Simulation summary

Pb<sub>5</sub>S<sub>2</sub>Se<sub>2</sub>Te (space group I4mm, no. 107) by PBEsol -> average electron effective mass 0.88 m₀
YInGa<sub>2</sub>N<sub>4</sub> (space group Cm, no. 8) by vdW-DF2 -> average electron effective mass 0.10 m₀
thallium tantalum selenide (Tl<sub>3</sub>TaSe<sub>4</sub>) (space group I-43m, no. 217), cell parameters taken from Tl<sub>3</sub>VSe<sub>4</sub> by revTPSS -> average electron effective mass 0.56 m₀
1T-HfS2 (space group P-3m1) by LDA -> average electron effective mass 0.51 m₀
Cs<sub>2</sub>CdSe<sub>2</sub>O<sub>6</sub> (space group R-3m, no. 166), +1.5% (10-10) biaxial strain by LDA -> average electron effective mass 0.61 m₀
La<sub>2</sub>Ag<sub>2</sub>Hf<sub>3</sub>O<sub>10</sub> (space group I4/mmm, no. 139) by PBE+U -> average electron effective mass 0.60 m₀
MnZnSSe (space group Cm, no. 8) by LDA -> average electron effective mass 0.19 m₀
NaLi7O4 (space group Cm) by WC -> average electron effective mass 0.65 m₀
Sn<sub>2</sub>PO<sub>4</sub>Cl (space group Ama2, no. 40), biaxially strained by +1.6% in the (001) plane, cell otherwise fixed by PBEsol -> average electron effective mass 0.59 m₀
titanium orthosilicate (TiSiO<sub>4</sub>) (space group C2, no. 5), -1% (010) biaxial strain by WC (remark: doubtful) -> average electron effective mass 1.94 m₀
InGaSe2, sheet by LDA -> average electron effective mass 0.15 m₀
CaPbZr<sub>2</sub>O<sub>6</sub> (space group P4/mmm, no. 123) by PBE (remark: doubtful) -> average electron effective mass 0.71 m₀
MgSn<sub>3</sub>O<sub>4</sub> (space group Cm, no. 8) by PBE -> average electron effective mass 0.65 m₀
Sr3Ti2SnO9 (space group P4/mmm), -2.4% uniaxial strain along [001], other dimensions held by PBEsol -> average electron effective mass 0.60 m₀
zinc-blende ZnS, +1.6% (001) biaxial strain by PBE -> average electron effective mass 0.18 m₀ [observed: unstrained ZnS (cubic, F-43m): electron mass 0.34 m_e]
GeSiO<sub>4</sub> (space group Imm2, no. 44), P = 7.5 GPa by GLLB-SC -> average electron effective mass 0.67 m₀
wurtzite tin carbide (space group P6<sub>3</sub>mc, no. 186), -0.75% (0001) biaxial strain by PBEsol -> average electron effective mass 0.10 m₀
2H-SiC (space group P63mc) by RPBE -> average electron effective mass 0.37 m₀ [observed: SiC (phase not stated): electron mass 0.6 m_e (mean value)]
Ga<sub>2</sub>Al<sub>2</sub>P<sub>3</sub>As (space group Pm, no. 6), +3.6% (100) biaxial strain by PBEsol -> average electron effective mass 0.10 m₀
HfGeSi<sub>2</sub>O<sub>8</sub> (space group P3, no. 143) by r2SCAN -> average electron effective mass 0.61 m₀
Y2HfTiO7 (space group Cm) by PBE (remark: doubtful: the k-points may have missed a band edge, or a crossing of bands) -> average electron effective mass 4.20 m₀
Mo3WS8 (space group Imm2), +1.5% biaxial strain in the (010) plane, other dimensions held by LDA (remark: doubtful) -> average electron effective mass 0.60 m₀
Ge2ZrO6 (space group Immm) by PBEsol -> average electron effective mass 0.24 m₀
KBiHf<sub>2</sub>O<sub>6</sub> (space group P4/mmm, no. 123) by PBE -> average electron effective mass 0.45 m₀